DFT results

[HSE06 on r²SCAN+rVV10 geometries] layered hexagonal (held flat) GaN with Y on 16.7% of the cation sites, stress-free, one quasi-random Ga40Y8N48 cell (remark: not checked against measurements): valence band edge relative to the wurtzite VBM, with levels aligned at the anions = 0.68 eV, conduction band minimum relative to that of the wurtzite phase, anion-aligned = -0.13 eV
[r²SCAN ΔSCF] amorphous In-Ga oxide (In:Ga = 1:2), In atom (with a share of the trapped electrons; neighbours O at 2.21, 2.32 and 2.37 Å; H at 2.26 Å; nearest metal Ga at 3.14 Å; 2.02 Å from the defect) at an O vacancy holding one H (charge -1; as H on metal; the missing O was bonded to 1 In and 3 Ga; nearest metals In at 2.0 Å, Ga at 2.1 Å, Ga at 2.2 Å, Ga at 2.4 Å and Ga at 3.2 Å) (remark: not checked against measurements; a learned potential made the glass; metals trap two of the electrons, and in HSE06 such forms are almost never as stable as charge +1; without the cell's charged background, about 0.2 eV higher per unit of positive charge): In 3d BE shift vs. mean In BE of the defect-free film = -0.47 eV
[HSE06//r²SCAN+rVV10] GaN(0001), with NH2 on three in four of the top Ga atoms and NH3 on the rest, after replacing 2.9 NH2 per nm² by F, removal of one surface atom as GaF3(g), 1.05 nm² cell (remark: not checked against measurements; an upper bound; the polar slab has an unscreened field): ΔE_rem (minimum over sites found, any ligands supplied by the surface) = 7.98 eV
[ωB97X-D3(BJ)] gaseous Si(NMe2)⁻, triplet, anion of: (dimethylamido)silicon (remark: a ground state's spin is unsure): net atomic charge of silicon in the Hirshfeld scheme = -0.58 e, sum of Hirshfeld atomic charges in the dimethylamido ligand = -0.42 e, Hirshfeld spin population on the Si atom = 1.68, Hirshfeld spin density on the NMe2 ligand = 0.32
[r²SCAN+rVV10] Mo(NMe2)4 adsorbed on Ru(0001), with a full layer of H in fcc hollows, molecularly adsorbed at 0.99 per nm² (remark: at best metastable, as a reacted form is lower in r2SCAN+rVV10): deformation energy of the surface = 0.00 eV, energy cost of distorting the adsorbate from its free geometry to its adsorbed geometry = 0.05 eV, adsorbate-surface interaction energy E_int at the adsorbed geometry = -1.44 eV, nonlocal dispersion contribution to the adsorption energy = -0.69 eV
[scalar-relativistic MP2] pair of neutral Ru and Pb atoms in vacuum, lowest potential curve found, separated-atom asymptote set to zero (remark: not checked against measurements): interatomic potential at 0.5 Å = 4072.4 eV, interatomic potential at 0.6 Å = 2260.7 eV, interatomic potential at 0.7 Å = 1309.5 eV, interatomic potential at 0.8 Å = 773.1 eV, interatomic potential at 0.9 Å = 472.3 eV, interatomic potential at 1 Å = 299.4 eV
[HSE06 ΔSCF on r²SCAN+rVV10 geometries] dehydrated amorphous SiO2 surface exposing strained silicon atoms and bearing 1.4 free OH groups per square nanometer, O atom (bonded to H and O; donating an H bond to O) of intact adsorbed H2O2, adsorbed at an areal density of 0.69/nm² (remark: not checked against measurements; one small patch, and a learned potential made the glass; the surface is metastable, as it has a lower form; less sure, as electrons probably drifted into a level that the hole pulls down): O 1s binding energy shift relative to the O atom bonded to H and O in gas-phase H2O2 = -0.49 eV
[PBEsol + Boltzmann transport] CaNi2Si (space group P63/mmc) (remark: the same calculation in r2SCAN missed its lab check): ρph along the a axis at 373 K = 10.4 micro-ohm cm, c-axis phonon-limited resistivity at 373 K = 55.2 micro-ohm cm, average electrical resistivity over crystal directions at 373 K, phonon scattering only = 14.3 micro-ohm cm
[RPBE//rev-vdW-DF2] the reaction Sc(Me-amd)3(g) + 3 Al(CH3CH(CH2)CH3)3(g) → Al3Sc(s) + 9/2 CH3CH(CH3)CH3(g) + 9/2 CH3C(CH2)CH3(g) + 3 CH3CHNCH3(g) + 3 HCN(g) + 3/2 H2(g), Me-amd: N,N'-dimethylacetamidinate (remark: this method missed its lab check, putting depositions too far uphill): ΔE_elec of reaction = 4.63 eV, reaction free energy at 200 °C with each gas at 1 bar = -5.17 eV, reaction free energy at 300 °C with each gas at 1 bar = -7.00 eV, reaction free energy at 400 °C with each gas at 1 bar = -8.82 eV
[LAK ΔSCF on r²SCAN geometries] amorphous Ga-Zn oxide (Ga:Zn = 1:5), O atom (neighbours Zn at 1.96 Å (which has 4 O), Zn at 2.03 Å (4 O), Zn at 2.05 Å (4 O), Zn at 2.10 Å (4 O)), defect-free, quenched sample 2 (remark: not checked against measurements; a learned potential made the glass): O 1s BE shift vs. mean O BE of the defect-free film = -0.19 eV
[ωB97M-V/SMD//B3LYP-D4] the aqueous cleavage of the Ge-Ge bond of GeH(OH)2-GeH3 (a cluster model of germanium) by HF2⁻, 3 further explicit waters, etchant at 1 mol/L, associative path (remark: this method missed its lab check): relative electronic energy of the pre-reactive complex (separated reactants set to zero) = -46.5 kJ mol⁻¹, electronic energy of TS1 (Ge–F bond formation) relative to the isolated reactants = -15.6 kJ mol⁻¹, electronic energy of INT1 (adduct) relative to the isolated reactants = -23.6 kJ mol⁻¹, second-transition-state electronic energy ΔE measured from the isolated reactants (Ge–Ge bond scission) = 58.2 kJ mol⁻¹, ΔE_elec of INT2 (bond broken, new group on the center) vs. separated reactants = 56.6 kJ mol⁻¹, electronic energy of TS3 (2 H transfers) relative to the separated reactants = 69.5 kJ mol⁻¹
[DD-RSH-CAM] monoclinic Al3N4Y (space group Cm), Mg-for-Al substitution (Mg_Al), chemically ordered alloy, 2a site, 4 N neighbors, mean bond length 1.95 Å: shortest Mg–N bond length, q = +1 = 2.03 angstrom, displacement of Mg from the lattice site in charge state +1 = 0.54 angstrom, shortest Mg–N bond length, q = -1 = 2.04 angstrom, displacement of Mg from the lattice site in charge state -1 = 0.05 angstrom
[ωB97M-V/SMD//B3LYP-D4] sixth transition state in the aqueous cleavage of the Si-N bond of Si(NH2)2F-NHSiH3 (a cluster model of silicon nitride) by water (helped by NH4⁺), 3 further explicit waters, etchant at 1 mol/L, associative path; at this point: 2 H transfers: WBI of the Si–N bond to the leaving group = 0.53, charge of the central Si in Knizia's intrinsic atomic orbital scheme = 1.81 e, IAO charge on the leaving N = -1.04 e
[r2SCAN] monoclinic hafnium oxide (space group P21/c), F-vacancy pair (F_O–V_O), O sites: CN = 4 to Hf, d_avg = 2.20 Å, and CN = 3 to Hf, d_avg = 2.08 Å, M = 1 μB (q = +2), 0 μB (q = +1), metastable at q = +2 (remark: the pair isn't bound at some charges; such energies were too low in their lab check): vertical transition energy for radiative electron capture, initial charge state +2 = 0.97 eV, Franck-Condon photoionization energy for electron release from charge +1 = 2.84 eV
[PBEsol + harmonic transition-state theory on rescaled r²SCAN geometries and vibrations] W (space group Im-3m), O migration by the interstitial mechanism, under 1 bar of O2, as if the solution stayed dilute and no compound formed (remark: the same calculation in r2SCAN missed its lab check on diffusivities): log₁₀[Φ/(atoms m⁻¹ s⁻¹)] at 100 °C = 6.2, log₁₀[Φ/(atoms m⁻¹ s⁻¹)] at 400 °C = 11.3, log₁₀[Φ/(atoms m⁻¹ s⁻¹)] at 800 °C = 13.8
[r²SCAN ΔSCF on r²SCAN+rVV10 geometries] bare RuAl(110), C atom (in CO; bonded to O, and to Ru of the surface; one of 2 alike) of reacted dicobalt hexacarbonyl tert-butylacetylene (split into C10H9Co2O4 (on Al and Ru), 2 × CO (on Ru) and H (on Ru)), coverage 1.00 per nm² (remark: not checked against measurements; other products may be lower): core-level C 1s binding-energy shift (relative to C bonded to O and Co in gaseous CCTBA, after adding the adsorbate-free surface's work function) = -2.70 eV, initial-state part of the C 1s shift (relative to C bonded to O and Co in gaseous CCTBA, after adding the adsorbate-free surface's work function) = -0.27 eV, final-state (screening) part of the C 1s shift (relative to C bonded to O and Co in gaseous CCTBA, after adding the adsorbate-free surface's work function) = -2.43 eV